Simulation summary

LaY₃Zn₃Ga (space group R3m, No. 160); r2SCAN+SOC; density of states within about 0.4 eV of the Fermi energy: 0.765 states/eV per atom
NiCuAl (010) (space group Cmcm, No. 63), 11.7 Å film; LDA (remark: doubtful); density of states within about 0.2 eV of the Fermi energy: 0.510 states/eV per atom